triclinic Fe$_3$Al$_2$Si$_3$ (P$\bar{1}$, no. 2), Sb replacing Al (SbAl) (15-fold site), substituted fraction x = 1/8 by DFT (PBEsol) -> total magnetization of the cell 2 Bohr magnetons, maximum local spin moment 0.327 Bohr magnetons
SrAl4O7 (C2/c), Cd substituting for Al (site 1 of 2), 1 in 16 by r2SCAN+rVV10 -> total magnetization of the cell 1 Bohr magnetons, maximum local spin moment 0.543 Bohr magnetons
δ-Ga$_2$O$_3$, neutral missing Ga atom (VGa) (site 1 of 2), 40-atom supercell by r2SCAN meta-GGA -> total magnetization of the cell 3 Bohr magnetons, maximum local spin moment 0.602 Bohr magnetons
tetragonal CdFe$_2$O$_4$ (I4$_1$/amd, no. 141), neutral missing O atom (VO), 28-atom supercell by PBEsol+SOC (remark: doubtful: the moment doesn't fit the electron count, so bands are partly filled on this k-mesh) -> total magnetization of the cell 0.570 Bohr magnetons, maximum local spin moment 3.755 Bohr magnetons, largest absolute orbital contribution to an atom's magnetic moment 0.055 Bohr magnetons
Rb2CdNiF6 (Fm-3m), Fe substituting for Ni, 1 in 4 by r2SCAN meta-GGA (remark: not the ground state) -> total magnetization of the cell 10 Bohr magnetons, maximum local spin moment 3.674 Bohr magnetons
monoclinic MgCu$_2$SiSTe$_3$ (Cm, no. 8), I replacing Te (ITe) (site 1 of 2), substituted fraction x = 1/12 by DFT (PBEsol) (remark: doubtful) -> total magnetization of the cell 0.333 Bohr magnetons, maximum local spin moment 0.075 Bohr magnetons
kusachiite (Bi$_2$CuO$_4$), Mo replacing Bi (MoBi), substituted fraction x = 1/8 by AM05 (remark: not the ground state) -> total magnetization of the cell 1 Bohr magnetons, maximum local spin moment 0.294 Bohr magnetons
Sc2S3 (Fddd), Ge substituting for S (site 2 of 2), 1 in 24 by r2SCAN+D3(BJ) -> total magnetization of the cell 2 Bohr magnetons, maximum local spin moment 0.703 Bohr magnetons
monoclinic CuFe$_4$NiO$_8$ (C2/m, no. 12), Mn replacing Fe (MnFe) (4-fold site), 25% Mn doping by mTASK -> total magnetization of the cell 22.09 Bohr magnetons, maximum local spin moment 4.313 Bohr magnetons
tetragonal Sr$_2$Mn$_2$OSe$_2$F$_2$ (I4/mmm, no. 139), As replacing Se (AsSe), substituted fraction x = 1/8 by B1WC (remark: doubtful) -> total magnetization of the cell 0.000 Bohr magnetons, maximum local spin moment 4.325 Bohr magnetons
Rb2Mn3Se4 (Ibam), neutral Mn vacancy (site 1 of 2), 36-atom cell by r2SCAN+rVV10 (remark: not the ground state) -> total magnetization of the cell 53 Bohr magnetons, maximum local spin moment 4.461 Bohr magnetons
rhombohedral MgSc$_2$MoO$_6$ (R3, no. 146), Sb replacing Mg (SbMg), substituted fraction x = 1/4 by DFT (PBEsol) -> total magnetization of the cell 9 Bohr magnetons, maximum local spin moment 1.418 Bohr magnetons
beta-MgMoO$_4$, Ge replacing O (GeO) (site 2 of 5), substituted fraction x = 1/32 by AM05+U -> total magnetization of the cell 2 Bohr magnetons, maximum local spin moment 0.868 Bohr magnetons
pyrite-type SiN$_2$, Ru replacing Si (RuSi), 12.5% Ru doping by DFT (PBEsol) (remark: doubtful: the moment doesn't fit the electron count, so bands are partly filled on this k-mesh) -> total magnetization of the cell 1.532 Bohr magnetons, maximum local spin moment 0.856 Bohr magnetons
rhombohedral Y$_7$RuI$_{12}$ (R$\bar{3}$, no. 148), Zr replacing Y (ZrY) (6-fold site), substituted fraction x = 1/14 by HSE12s -> total magnetization of the cell 6.919 Bohr magnetons, maximum local spin moment 1.638 Bohr magnetons
orthorhombic Zr$_2$TiGeO$_8$ (Cmm2, no. 35), neutral missing Zr atom (VZr) (site 2 of 2), 24-atom supercell by vdW-DF -> total magnetization of the cell 4 Bohr magnetons, maximum local spin moment 1.015 Bohr magnetons